First-principles data

With vdW-DF-cx, we obtain for hexagonal Cu2V3S6Te [P-62m] (remark: without LO-TO splitting) a highest Γ-point phonon frequency of 494 cm^-1.

Calculations on InB2N3 [P3m1] with rev-vdW-DF2 yield a D_calc of 4.591 g/cm³, a mean NN distance of 1.776 Å, a lattice constant a of 2.649 Å, a c-axis length of 21.24 Å and an average distance from the In site to its first coordination shell of 2.282 Å.

Calculations on rhombohedral Ge3Si11 [R3m] (-1% uniaxial strain parallel to [0001]) with GFN1-xTB (tight binding) yield an average electron effective mass of 0.37 m_e.

With HSEsol, we obtain for a 2D sheet of Ti3SnS8 a theoretical bandgap energy of 0.46 eV.

With DFT (PBEsol), we obtain for ScGa2AlO6 [R3] (-1% biaxial strain in the (0001) plane) an E_strain of 3.057 meV atom⁻¹ and a mean biaxial stress (tension positive) of -4.677 GPa.

Calculations on tetragonal ThTc2Si2 [I4/mmm] (+1.6% biaxial strain parallel to (001), zero out-of-plane strain) with SevenNet-l3i5 (machine-learned potential) yield a lowest zone-center optical phonon frequency (negative if imaginary) of 58.00 cm^-1.

With DFT (r2SCAN), we obtain for orthorhombic PdSn4 [Ccce] (remark: doubtful) a density of states N(E) averaged over approximately EF ± 0.2 eV of 0.378 states/eV per atom.

With DFT (PBE), we obtain for trigonal SnGe3Si8 [P3m1] (-1% uniaxial strain parallel to [0001]) an E_strain of 1.116 meV atom⁻¹ and a σ (uniaxial, tension positive) of -1.557 GPa.

Calculations on tetragonal BaAl2ZrO6 [I-42m] with SCAN yield a theoretical minimum vertical band gap of 3.372 eV.

With PBE+D4, we obtain for trigonal Al3P2As [P3m1] (+1.5% uniaxial strain parallel to [1-100]) a theoretical bandgap energy of 1.52 eV.

Calculations on tetragonal ZrCuInBi [P4/nmm] (-2% biaxial strain parallel to (001)) with MACE-MPA-0 (machine-learned potential) yield an E_strain of 7.834 meV atom⁻¹ and a mean biaxial stress (tension positive) of -3.011 GPa.

Calculations on monoclinic Ta3Nb4N7 [C2/m] (external pressure of 6 GPa) with PET-OMAD-S (machine-learned potential) yield a mean atomic volume of 10.3 Å³ per atom.

Calculations on trigonal K3NaCr2O8 [P-3m1] (external pressure of 6 GPa) with DFT (PBEsol) yield a theoretical minimum vertical band gap of 2.944 eV.

Calculations on a 2D sheet of Bi5SbTe9 (biaxially strained in plane by -1%) with DFT (PBEsol) yield an average electron effective mass of 0.09 m_e.

With DFT (r2SCAN), we obtain for MgCd2HgS4 [Cm] a harmonic average of the effective mass of holes over crystal directions of 0.503 m_e.

Calculations on a 2D sheet of SnGeBi4S8 with optB88-vdW (remark: doubtful) yield a vacuum work function of 6.40 eV.

With DFT (PBEsol), we obtain for trigonal InAlN2 [P3m1] a mean atomic volume of 12.9 Å³ per atom.

Calculations on tetragonal Sr2TiBiO6 [P4/mmm] (cell parameters taken from Sr2TiNbO6) with DFT (PBE) yield a density of states N(E) averaged over approximately EF ± 0.2 eV of 0.084 states/eV per atom.

With DFT (PBE), we obtain for rhombohedral MgSiN2 [R3m] (+3% biaxial strain parallel to (0001)) a theoretical bandgap energy of 1.12 eV. In the lab, unstrained MgSiN2 (Pna21) shows a band gap of 5.6 eV (X-ray emission and absorption).

With DFT-LDA, we obtain for rhombohedral Si5Ge2Sn3 [R3m] (external pressure of 6 GPa) a mean atomic volume of 21.9 Å³ per atom.

Calculations on β-Pb3P2O8 [R-3m] with HSE06@PBE yield a theoretical bandgap energy of 4.58 eV.

With PET-OMat-S (machine-learned potential), we obtain for orthorhombic LuGaPAs [Pmm2] a lowest zone-center optical phonon frequency (negative if imaginary) of 56.20 cm^-1.

With CHGNet 0.3.0 (machine-learned potential), we obtain for rhombohedral Ga5P3As2 [R3m] (+1% strain along the [0001] axis, no transverse cell relaxation) an E_strain of 0.570 meV atom⁻¹ and a σ (uniaxial, tension positive) of 0.807 GPa.

With DFT (PBEsol), we obtain for VO2(R) (+2.4% uniaxial strain parallel to [001]) a magnetic moment per atom of 0.33 Bohr magnetons per atom.